Computed values

compound, space group, theory, γ (r2SCAN) [mJ/(mol K²)]
RaAgO2, #123, r2SCAN with the coupling to phonons, 1.95
Sr2Rh5B4, #69, r2SCAN with the coupling to phonons, 18.65
SrAuAl, #198, r2SCAN with the coupling to phonons, 1.85
SrGeH, #63, r2SCAN with the coupling to phonons, 2.63
LaPtSb, #186, r2SCAN with the coupling to phonons, 1.73
ThRh2Ge2, #139, r2SCAN with the coupling to phonons, 12.41
D022 HfGa3, I4/mmm, r2SCAN with the coupling to phonons, 2.89